At the LAK on r2SCAN geometries level, a Zn atom (bonded to 4 O at 1.96 to 2.02 Å) in a-GaZnO (Ga:Zn = 1:5) (defect-free, quenched sample 6) (remark: such values missed their lab check; a learned potential made the glass) shows a quadrupole coupling C_Q of ⁶⁷Zn of -13.5 MHz.
According to LAK on r2SCAN geometries, a Zn atom (bonded to 5 O; to 4 O without the defect; 3.01 Å from the defect) at an O vacancy (charge +2; the missing O was bonded to 2 In and 2 Zn; nearest metals Zn at 1.9 Å, In at 1.9 Å, Zn at 2.0 Å, In at 2.5 Å and Zn at 3.0 Å) in a-InZnO (In:Zn = 1:2) (remark: such values missed their lab check; a learned potential made the glass) has a quadrupole coupling C_Q of ⁶⁷Zn of 17.0 MHz.
At the HSE06 on r2SCAN geometries level, a Zn atom (bonded to 4 O; 3.61 Å from the defect) at interstitial H (charge -1; as a hydroxyl; nearest metals Zn at 2.5 Å, Zn at 2.6 Å, Zn at 2.6 Å, Zn at 2.7 Å and In at 2.7 Å) in amorphous In-Zn oxide (In:Zn = 1:5) (remark: such values missed their lab check; a learned potential made the glass; it may ionize in a larger cell; metals trap two of the electrons, and in HSE06 such forms are almost never as stable as charge +1; includes a lasting rearrangement of the glass) shows a quadrupole coupling C_Q of ⁶⁷Zn of 17.4 MHz.
According to r²SCAN, a Zn atom (bonded to 4 O; 3.26 Å from the defect) at an O vacancy holding two H (charge 0; as two H on metals; the missing O was bonded to 3 In and 1 Zn; nearest metals Zn at 1.9 Å, In at 2.1 Å, In at 2.2 Å, In at 2.8 Å and In at 3.0 Å) in a-InZnO (In:Zn = 1:1) (remark: such values missed their lab check; a learned potential made the glass) has a quadrupole coupling C_Q of ⁶⁷Zn of 26.3 MHz and a field-gradient asymmetry η of 0.78.
At the r2SCAN with semicore states level, a Zn atom (bonded to 4 O at 1.94 to 2.06 Å) in amorphous indium gallium zinc oxide with an atomic ratio of In:Ga:Zn = 1:4:1 (defect-free, quenched sample 7) (remark: such values missed their lab check; a learned potential made the glass) shows a quadrupole coupling C_Q of ⁶⁷Zn of -22.2 MHz.
According to LAK on r2SCAN geometries, a Zn atom (bonded to 4 O; 3.93 Å from the defect) at an O vacancy holding one H (charge +1; as H on metal; the missing O was bonded to 1 Ga and 2 Zn; nearest metals Zn at 1.8 Å, Ga at 1.8 Å, Ga at 2.8 Å, Zn at 2.9 Å and Zn at 3.4 Å) in amorphous indium gallium zinc oxide with an atomic ratio of In:Ga:Zn = 1:3:6 (remark: such values missed their lab check; a learned potential made the glass) has a quadrupole coupling C_Q of ⁶⁷Zn of -24.6 MHz.
At the LAK on r2SCAN geometries level, a Zn atom (bonded to 4 O; 3.65 Å from the defect) at interstitial H (charge -1; as H on metal; nearest metals Zn at 1.6 Å, In at 1.9 Å, Zn at 2.7 Å, Zn at 3.0 Å and Zn at 3.1 Å) in a-InZnO (In:Zn = 1:3) (remark: such values missed their lab check; a learned potential made the glass; usually not the lowest form at this charge) shows a quadrupole coupling C_Q of ⁶⁷Zn of -16.4 MHz.
According to LAK on r2SCAN geometries, a Zn atom (neighbours O at 1.89, 1.98, 1.99 and 2.20 Å; nearest metal Ga at 2.82 Å; 2.29 Å from the defect) at an O vacancy (charge +2; the missing O was bonded to 2 Ga and 1 Zn; nearest metals Ga at 1.7 Å, Ga at 2.0 Å, Zn at 2.3 Å, Ga at 2.6 Å and Ga at 2.7 Å) in a-GaZnO (Ga:Zn = 1:1) (remark: such values missed their lab check; a learned potential made the glass) has a quadrupole coupling C_Q of ⁶⁷Zn of 30.7 MHz and a field-gradient asymmetry η of 0.44.
At the r²SCAN level, a Zn atom (bonded to 4 O; 2.61 Å from the defect) at an O vacancy (charge +2; the missing O was bonded to 1 In and 2 Zn; nearest metals Zn at 1.9 Å, Zn at 2.2 Å, Zn at 2.6 Å, In at 3.0 Å and In at 3.4 Å) in amorphous indium gallium zinc oxide with an atomic ratio of In:Ga:Zn = 1:1:4 (remark: such values missed their lab check; a learned potential made the glass) shows a quadrupole coupling C_Q of ⁶⁷Zn of -13.6 MHz and a field-gradient asymmetry η of 0.77.
According to LAK on r2SCAN geometries, a Zn atom (bonded to 5 O; to 4 O without the defect; 2.65 Å from the defect) at interstitial H (charge -1; as a hydroxyl; nearest metals In at 2.3 Å, In at 2.5 Å, Zn at 2.5 Å, Zn at 2.6 Å and Zn at 2.7 Å) in amorphous In-Ga-Zn oxide (In:Ga:Zn = 2:1:3) (remark: such values missed their lab check; a learned potential made the glass; metals trap two of the electrons, and in HSE06 such forms are almost never as stable as charge +1) has a quadrupole coupling C_Q of ⁶⁷Zn of 14.9 MHz.
At the r2SCAN with semicore states level, a Zn atom (bonded to 4 O at 1.95 to 2.13 Å) in a-InGaZnO₄ (cooling rate 3 K/ps) (defect-free, quenched sample 6) (remark: such values missed their lab check; a learned potential made the glass) shows a quadrupole coupling C_Q of ⁶⁷Zn of -19.6 MHz.
According to r²SCAN, a Zn atom (bonded to 4 O; 3.67 Å from the defect) at interstitial H (charge -1; as H on metal; nearest metals Zn at 1.7 Å, Ga at 2.0 Å, Zn at 2.0 Å, Ga at 3.1 Å and Zn at 3.2 Å) in amorphous In-Ga-Zn oxide (In:Ga:Zn = 2:1:2) (remark: such values missed their lab check; a learned potential made the glass; usually not the lowest form at this charge; the sign means little, as η is near 1) has a quadrupole coupling C_Q of ⁶⁷Zn of -17.1 MHz and a field-gradient asymmetry η of 0.92.
According to LAK on r2SCAN geometries, a Zn atom (bonded to 4 O at 1.87 to 2.09 Å) (the higher in coupling of 2 such) in a-GaZnO (Ga:Zn = 1:2) (defect-free, quenched sample 3) (remark: such values missed their lab check; a learned potential made the glass) has a quadrupole coupling C_Q of ⁶⁷Zn of 24.0 MHz.
According to r²SCAN, a Zn atom (bonded to 4 O; to 5 O without the defect; 2.95 Å from the defect) at interstitial H (charge -1; as H on metal; nearest metals Ga at 1.7 Å, In at 1.9 Å, Zn at 2.8 Å, Zn at 2.9 Å and Zn at 3.2 Å) in amorphous indium gallium zinc oxide with an atomic ratio of In:Ga:Zn = 1:1:2 (remark: such values missed their lab check; a learned potential made the glass; usually not the lowest form at this charge) has a quadrupole coupling C_Q of ⁶⁷Zn of 31.1 MHz and a field-gradient asymmetry η of 0.27.
According to r2SCAN with semicore states, a Zn atom (bonded to 4 O at 1.94 to 2.08 Å) (the lower in coupling of 2 such) in amorphous In-Ga-Zn oxide (In:Ga:Zn = 1:2:1) (defect-free, quenched sample 7) (remark: such values missed their lab check; a learned potential made the glass) has a quadrupole coupling C_Q of ⁶⁷Zn of 15.0 MHz.
At the r2SCAN with semicore states level, a Zn atom (bonded to 4 O at 1.90 to 2.26 Å) in amorphous In-Ga-Zn oxide (In:Ga:Zn = 5:1:3) (defect-free, quenched sample 5) (remark: such values missed their lab check; a learned potential made the glass) shows a quadrupole coupling C_Q of ⁶⁷Zn of 38.6 MHz.